Computed values

Compound; System; Functional; Remark; Vibrationless sublimation energy Δ_subE at 0 K [kJ/mol]; ΔH_sub(298 K) estimated as ΔE_static − 2RT [kJ/mol]; DFT-D4 dispersion term in the electronic sublimation energy [kJ/mol]
solid Mo(iPr-amd)(C5Me5)(C3H9NSi) (C3H9NSi has SMILES C[Si](C)(C)[N-2]); molecular solid, P21/c, 8 f.u. per primitive cell; r²SCAN-D4//rev-vdW-DF2; the same calculation in rev-vdW-DF2 missed its lab check on differences between like compounds; 122.1; 117.1; 85.2